rev-vdW-DF2 gives the transition state for diffusion of C into the Si/Ti-terminated C54-TiSi2(131) surface (axes a < b < c, 1.4 C atoms/nm², between its most stable site up to 2.15 Å deep and that 2.15 to 4.3 Å deep) a h_C above the clean-surface top atomic plane of -2.60 angstrom, a minimum C–Si interatomic distance of 1.90 angstrom, a minimum C–Ti interatomic distance of 2.17 angstrom and a partial charge on C from Bader analysis of -1.75 e. rev-vdW-DF2 predicts that the transition state for diffusion of C into the TiN(100) surface (1.4 C atoms/nm², between its most stable site on the surface and that up to 2.15 Å deep) has a h_C above the clean-surface top atomic plane of 1.51 angstrom, a minimum C–N interatomic distance of 1.21 angstrom, a minimum C–Ti interatomic distance of 2.26 angstrom and a partial charge on C from Bader analysis of 0.54 e.